amorphous SiO2 film surface with an areal OH density of 4.1/nm², reaction O-[C4H12NSi]* + MoCp2H2 → O-MoH(C5H5)2* + [C4H12NSi]H (MoCp2H2 = bis(cyclopentadienyl)dihydridomolybdenum) at a full inhibitor layer of bis(dimethylamino)dimethylsilane (bound by SiMe2(NMe2)2 + H* → SiC4H12N* + C2H7N; 2.1 per nm²), 1.45 nm² supercell, gas pressure 10 Pa
functional: transition-state theory on rev-vdW-DF2//r2SCAN+rVV10
remark: not checked against measurements; from a constrained structure, not a true saddle; one patch of a glass that a learned potential made; the slab has a lower form; with estimated vibrations
log10 of the net rate per site in s⁻¹, ignoring competing reactions (150 °C): -38.5
log10 of the net rate per site in s⁻¹, ignoring competing reactions (250 °C): -31.3
log10 of the net rate per site in s⁻¹, ignoring competing reactions (350 °C): -26.3